1. Rb₂HfCl₆ in P3̄m1, trigonal, in the Rb₂TiCl₆ lattice: CAM-B3LYP calculated band gap 8.48 eV